Computed values

| Crystal | Symmetry | System | Theory | Remark | Cu–C distance to the 3 nearest C neighbors [Å] | Interatomic distance r(Cu–C) to the 4th closest C atom [Å] |
|---|---|---|---|---|---|---|
| 4H-SiC | P63mc | Cu on Si's site, 4H polytype, hexagonal (h) Si site, charge -2, 1 unpaired electron | PBEsol | rough, as its electronic state depends on the k-points | 2.01 | 2.01 |